| Formula | Space group | System | Method | Result |
|---|---|---|---|---|
| CaCoGa4 | Pmma | neutral Co vacancy, 24-atom cell, from the pure elements | PBEsol | energy of formation 1.19 eV |
| monoclinic Hg<sub>2</sub>Cd<sub>2</sub>SSe<sub>3</sub> | Pm, no. 6 | substitutional bromine on the sulfur site, 1 of 4 replaced | PBEsol | substitution energy 0.13 eV |
| rhombohedral Al<sub>4</sub>Co<sub>2</sub>Ir | R-3m, no. 166 | neutral nitrogen interstitial defect, 28-atom host supercell | v2-sregTM | average DOS within approximately ±0.4 eV of the Fermi level 0.582 states/eV per atom |
| tetragonal SnGaPt<sub>2</sub>Ca | P4/nmm, no. 129 | (101) face, film thickness 7.9 Å | rVV10 | average DOS within approximately ±0.2 eV of the Fermi level 0.513 states/eV per atom |